{"formula": "α-cristobalite SiO2(101) with 4.9 Si-H per nm²", "case": "reaction Si-H* + MoOCl4 → Si-Cl* + MoHOCl3, 1.63 nm² cell, gas at 10 Pa", "xc": "transition-state theory on HSE06-D3(BJ)//r2SCAN+rVV10", "remark": "r2SCAN+rVV10 missed its lab check on sticking probabilities", "Ea(from adsorbed state, 250 °C) in the Arrhenius rate law [eV]": 1.11, "log10 of the rate constant from the adsorbed state in s⁻¹ at 250 °C": 1.5, "log10 kr (reverse reaction, kr in s⁻¹) at 250 °C": -1.8, "log10 of the reaction probability per surface collision at 250 °C": -9.7}